When the band of the Si-O stretch of OH bonded to Si (2 modes per cell) at the reacting site after the step Ge-O-H* + Hf(NMe2)4 → Ge-O-Hf(NMe2)3* + HNMe2 (earlier: GeCl4 binds at O-H and loses Cl as HCl, then H2O replaces the grafted group's Cl with OH, releasing HCl (three times)) on SiO$_{2}$(101) (α-cristobalite, 4.9 single silanols/nm²) (A$_{cell}$ = 1.6 nm²) is calculated with PBEsol (remark: not checked against measurements; the product may have lower forms), the absolute IR intensity A per cell (E-field perpendicular to the surface) is 13 km/mol.